[DFT (LDA)] Ir2Sb2SeS [P2_1] (remark: doubtful: it includes the strain energy of another functional's geometry): E_mix (ref. IrSbSe and IrSbS, both P213) = 11.51 meV per atom